DFT results

monoclinic Li2GeSe3 in Cm, #8 by DFT (r2SCAN) → Voigt–Reuss–Hill shear modulus 10.00 GPa, E_Hill 26.23 GPa, ν_VRH 0.311, isotropic aggregate VP 3.129 km/s, transverse sound velocity vt of the polycrystalline aggregate 1.639 km/s
cubic Ba4N2S in Fd-3m, #227 by DFT (PBEsol) → orientationally averaged effective hole mass (harmonic average) 5.028 m0
AuSnSb in P3m1 by PBEsol+D3(BJ) → electronic DOS in a window of about ±0.2 eV centered on the Fermi energy 0.453 states/eV per atom, average Fermi velocity 10.87 10⁵ m/s
tetragonal Na2ZnSnSe4 in I-42m, #121, P = 1 GPa by LMBJ (remark: doubtful) → electron band mass 0.60 m0
tetragonal Nb3Pt5 in P4/mmm, #123 by DFT (r2SCAN) → incompressibility 241 GPa
Mg3Pd4Hg2 in P-3m1 by HSE12s+SOC → calculated bandgap energy 0.00 eV
tetragonal SrGaAlSe4 in P4/nbm, #125 by DFT (PBEsol) → ΔHf -1.14 eV per atom
Mo3Pt5 in Pmm2 by DFT (r2SCAN) → ΔHf -0.24 eV per atom
tetragonal Zr2AgNi3In2 in P-4m2, #115 by SOGGA11 → electronic DOS in a window of about ±0.2 eV centered on the Fermi energy 0.730 states/eV per atom
tetragonal La2Ni4CuSi3 in P-4m2, #115, ε_biax = -0.5% in the (110) plane by DFT-LDA → electronic DOS in a window of about ±0.2 eV centered on the Fermi energy 0.704 states/eV per atom
C7H6N4Se in P-1 by MS-PBEl → calculated min. direct gap 2.127 eV
monoclinic Ba2PbWO6 in C2/m, #12 by DFT (PBEsol) → min. optical phonon freq. at Γ (imag. as negative) 64.75 cm⁻¹, average high-frequency dielectric constant 5.955, n∞ (orientational average) 2.440
monoclinic W2MoTe6 in C2/m, #12 by rev-vdW-DF2 → ΔHf -0.04 eV per atom
triclinic C26H12Se8 in P-1, #2 by r2SCAN+D3(BJ) (remark: doubtful) → electron band mass 4.38 m0
orthorhombic PdCuAuIn in Pmmm, #47 by SevenNet-0 (machine-learned potential) → volume 16.6 Å^3/atom
monoclinic HfGeO4 in C2/m, #12 by DFT (r2SCAN) → electron band mass 0.49 m0
rhombohedral Sc4PtCdAlGa in R3m, #160, in the unit cell of Sc4PtZnAlGa by DFT (r2SCAN) → electronic DOS in a window of about ±0.2 eV centered on the Fermi energy 0.446 states/eV per atom
trigonal PbZnTe2 in P3m1, #156, in the unit cell of HgZnTe2 by PBEsol+D3 → electronic DOS in a window of about ±0.2 eV centered on the Fermi energy 0.150 states/eV per atom
LaY2O4I in P4/mmm, on the lattice of LaBi2O4I by evGW@r2SCAN → calculated bandgap energy 3.75 eV
orthorhombic ordered MgS0.25Se0.5Te0.25 in Aem2, #39 by N12 → electron band mass 0.23 m0
Ti6CrSb2 in Amm2 by DFT (PBEsol) → lattice parameter a 3.377 Å, lattice constant b 12.60 Å, cell length c 7.255 Å, theoretical density 6.267 g cm⁻³, mean nearest-neighbour (NN) spacing 2.635 Å
Zr5Ge3 in P63/mcm, +2% biaxial strain in the (0001) plane by DFT (PBEsol) → electronic DOS in a window of about ±0.4 eV centered on the Fermi energy 0.535 states/eV per atom, ΔE vs. the undeformed cell 15.02 meV/atom, avg. in-plane stress (+ = tension) 6.153 GPa
Pb6S5Se in C2/m, +1.6% uniaxial strain along [100] by hybrid DFT (HSE06) → lattice parameter a 7.464 Å, lattice constant b 12.70 Å, cell length c 7.308 Å, theoretical density 7.545 g cm⁻³, mean nearest-neighbour (NN) spacing 2.981 Å, shortest Se–X distance (X in the first shell) 3.049 Å
orthorhombic RbLi2BrCl2 in Immm, #71 by hybrid DFT (HSE06) → calculated bandgap energy 6.09 eV